First-principles data

compound  method  remark  change in work function at 1/4 ML [eV]
oxygen on Fe(110) at -4.9% strain  r2SCAN (our DFT code)  may be unconverged  0.11
+2%-strained Ti(1 ML)/Re(0001) surface with adsorbed oxygen  HSE06 (VASP)  may be unconverged  0.35
+1.5%-strained Ru(1 ML)/Re(0001) surface with adsorbed oxygen  HSE06 (VASP)  may be unconverged  0.51
O adsorbed on monolayer Fe on Ni(111)  the mean of r2SCAN and BEEF-vdW  may be unconverged  0.54